First-principles data

Formula; experimental value; Functional; Remark; Refractive index; Birefringence
beryl (Be₃Al₂Si₆O₁₈); refractive index 1.582 (beryl, single crystal, at 589 nm, mean of the principal indices), size of the birefringence 0.006 (beryl, aquamarine and emerald); r²SCAN+D3; of the electrons alone, at long wavelengths; 1.56; 0.00166